Simulation summary

At the r²SCAN level, orthorhombic NbNiGe [Pnma] shows a Ge 4p PDOS per atom integrated over occupied states of 3.1 and a barycentre of the filled part of the Ge 4p band referenced to the Fermi energy of -4.02 eV. At the r²SCAN level, Zr2Nb4C3Sb3 [C2/c] shows a Zr 4d PDOS per atom integrated over occupied states of 3.0, a barycentre of the filled part of the Zr 4d band referenced to the Fermi energy of -3.22 eV, a Nb 4d PDOS per atom integrated over occupied states of 4.1, a barycentre of the filled part of the Nb 4d band referenced to the Fermi energy of -3.20 eV, a C 2p PDOS per atom integrated over occupied states of 3.2 and a barycentre of the filled part of the C 2p band referenced to the Fermi energy of -4.14 eV. At the r²SCAN+U level, orthorhombic Sr5MnFe4O10 [Fmmm] shows an electron density-of-states effective mass of 0.31 m_e, an effective density of states at the conduction band edge at 300 K of 4.3e+18 cm⁻³, a CB1–CB2 separation within the CBM spin channel of 0.16 eV, a separation between the spin-up and spin-down conduction band minima of 0.04 eV, a hole eff. mass of 1.2 m_e and a hole density-of-states effective mass of 3.8 m_e. At the r²SCAN level, Y2Pt5Ga [I4mm] shows a reflectivity for light of wavelength 450 nm of 57 %, a reflectivity for light of wavelength 550 nm of 60 %, a reflectivity for light of wavelength 633 nm of 60 % and a reflectivity for light of wavelength 650 nm of 60 %. At the r²SCAN level, monoclinic Ta4C3 [C2/m] shows a ΔEf of -0.62 eV atom⁻¹. At the r²SCAN+rVV10 level, trigonal BaSrMgCl6 [P-31c] shows a nearest-neighbour Mg–Cl distance of 2.52 angstrom, a nearest-neighbour Sr–Cl distance of 2.87 angstrom and a nearest-neighbour Ba–Cl distance of 3.07 angstrom. At the r²SCAN level, tetragonal Zr4CoSn [P4/mcc] shows an abs(m_spin) on Co (SOC) of 0.19 Bohr magnetons. At the r²SCAN level, orthorhombic LaMgRuIn3 [Pmma] shows an imaginary part of the interband dielectric function at 0.5 eV of 38, an imaginary part of the interband dielectric function at 0.75 eV of 22, an imaginary part of the interband dielectric function at 1 eV of 19, an imaginary part of the interband dielectric function at 1.25 eV of 20, an imaginary part of the interband dielectric function at 1.5 eV of 25 and an imaginary part of the interband dielectric function at 2 eV of 25. At the r²SCAN+rVV10 shifted to the HSE06 gap level, GaAlSe3 [Cc] shows a RI at 589 nm (almost normal to the bc plane) of 2.67, a refractive index along the b axis at 589 nm of 2.68 and a n (λ = 589 nm, E at 7° to c) of 2.74. According to r²SCAN+rVV10, trigonal Fr3Rb(TeO3)2 [P-3m1] has an electron mass m* in the basal (ab) plane of 1.1 m_e and a me* along c of 7.1 m_e. According to r²SCAN, tetragonal NiIr8 [I4/mmm] has a color coordinate L* of 90, a CIE 1976 a* coordinate of -1, a b* coordinate in CIELAB colour space of 2 and a C* of 2. At the r²SCAN level, monoclinic Zr2(PO4)2(SO4) [Cc] shows an O 2p PDOS per atom integrated over occupied states of 4.9 and an occupied O 2p band center relative to the valence band maximum of -2.85 eV. At the r²SCAN+rVV10 level, monoclinic C10H12N8S2Zn [C2/c] shows an average electron effective mass of 8.30 m_e. At the r²SCAN level, Ta3MnRu4 [Pmmm] shows an electric field gradient Vzz at Mn of -0.97 ×10²¹ V/m², an EFG asymmetry parameter η at the Mn site of 0.58, a magnitude of CQ(Mn) of 7.73 MHz and a max. NQR freq. (Mn) of 2.19 MHz. According to r²SCAN, hexagonal BaLaPt8B2 [P6/mmm] has a Pt 5d PDOS per atom integrated over occupied states of 9.0, a barycentre of the filled part of the Pt 5d band referenced to the Fermi energy of -3.38 eV, a B 2p PDOS per atom integrated over occupied states of 2.6 and a barycentre of the filled part of the B 2p band referenced to the Fermi energy of -5.11 eV. According to r²SCAN, monoclinic LiSr2RuO6 [P2_1/c] has a nearest-neighbour Ru–O distance of 1.87 angstrom, a nearest-neighbour Li–O distance of 2.04 angstrom and a nearest-neighbour Sr–O distance of 2.56 angstrom.